Computed values

When Pb substituting for Ga in LaIr2Ga2 in I4/mmm (1 in 10) is calculated with vdW-DF-cx (remark: doubtful: it includes the strain energy of another functional's geometry), the ΔE_sub is 1.9 eV.